hexagonal HfMoN2 in P-6m2, on the lattice of HfNbN2; DFT (PBEsol); ρλ figure of merit for basal-plane transport: 8.781 10⁻¹⁶ Ω m²; product of resistivity and electron mean free path along the c direction: 10.74 10⁻¹⁶ Ω m²
tetragonal TaNb3 in P4/mmm; r2SCAN meta-GGA; ρλ figure of merit for basal-plane transport: 4.473 10⁻¹⁶ Ω m²; product of resistivity and electron mean free path along the c direction: 4.259 10⁻¹⁶ Ω m²
α-titanium in P63/mmc; DFT (PBEsol); ρλ figure of merit for basal-plane transport: 12.31 10⁻¹⁶ Ω m²; product of resistivity and electron mean free path along the c direction: 9.811 10⁻¹⁶ Ω m²
tetragonal RhCuAl2 in P4/mmm; r2SCAN meta-GGA; ρλ figure of merit for basal-plane transport: 15.58 10⁻¹⁶ Ω m²; product of resistivity and electron mean free path along the c direction: 7.654 10⁻¹⁶ Ω m²
hexagonal LaCu2 in P6/mmm; r2SCAN meta-GGA; ρλ figure of merit for basal-plane transport: 9.968 10⁻¹⁶ Ω m²; product of resistivity and electron mean free path along the c direction: 15.71 10⁻¹⁶ Ω m²
tetragonal WGeSi in P4/nmm; DFT (PBEsol); ρλ figure of merit for basal-plane transport: 49.55 10⁻¹⁶ Ω m²; product of resistivity and electron mean free path along the c direction: 33.11 10⁻¹⁶ Ω m²; Poisson's ratio (Voigt–Reuss–Hill average): 0.179; v_L (polycrystal): 6.251 km/s; transverse elastic wave velocity in the polycrystal: 3.909 km/s; θ_D from elastic constants: 530.1 K
hexagonal nickel antimonide; DFT (PBEsol); ρλ figure of merit for basal-plane transport: 9.252 10⁻¹⁶ Ω m²; product of resistivity and electron mean free path along the c direction: 10.20 10⁻¹⁶ Ω m²
alpha-scandium; DFT (PBE); ρλ figure of merit for basal-plane transport: 14.15 10⁻¹⁶ Ω m²; product of resistivity and electron mean free path along the c direction: 5.261 10⁻¹⁶ Ω m²
bcc lithium, +0.8% biaxial strain in the (001) plane; r2SCAN meta-GGA; ρλ figure of merit for basal-plane transport: 9.635 10⁻¹⁶ Ω m²; product of resistivity and electron mean free path along the c direction: 9.605 10⁻¹⁶ Ω m²; strain energy per atom: -0.185 meV per atom; mean in-plane stress (negative in compression): -0.078 GPa
cubic AuIn2 in Fm-3m, +1% uniaxial strain along [001], other dimensions held; DFT (PBEsol); ρλ figure of merit for basal-plane transport: 11.37 10⁻¹⁶ Ω m²; product of resistivity and electron mean free path along the c direction: 11.12 10⁻¹⁶ Ω m²; strain energy per atom: 0.448 meV per atom; tension-positive uniaxial stress: 0.786 GPa
rhombohedral Ag2Au in R-3m; DFT (PBE); ρλ figure of merit for basal-plane transport: 8.210 10⁻¹⁶ Ω m²; product of resistivity and electron mean free path along the c direction: 11.12 10⁻¹⁶ Ω m²
trigonal RhRu in P3m1, on the lattice of RhCu; r2SCAN meta-GGA; ρλ figure of merit for basal-plane transport: 4.122 10⁻¹⁶ Ω m²; product of resistivity and electron mean free path along the c direction: 7.095 10⁻¹⁶ Ω m²